At the r2SCAN+rVV10 level, H-terminated Ge(110) (one H per top Ge atom) with 2.2 H per nm² replaced by Br (1.36 nm² surface cell) (remark: from a provisional projection) shows a mean ICOHP of the intact back bonds to Ge before the modification (surface Ge bonded to 1 Br of the added atoms) of -5.32 eV and a mean ICOHP of the intact back bonds to Ge after the modification (surface Ge bonded to 1 Br of the added atoms) of -5.31 eV.